Simulation summary

CHf$_2$Si (P6$_3$/mmc, hexagonal), $\mathrm{Ga_{Si}}$, 1 out of 8 by BEEF-vdW -> density of electronic states g(E) within roughly 0.4 eV on either side of the Fermi level 0.343 states/eV per atom
BaSr3Au4Sn4 (C2/m) by PET-MAD-S 1.6 (machine-learned potential) (remark: doubtful: it relaxed to a cell whose proportions differ from the given one's by over 8%) -> mean atomic volume 29 Å³/atom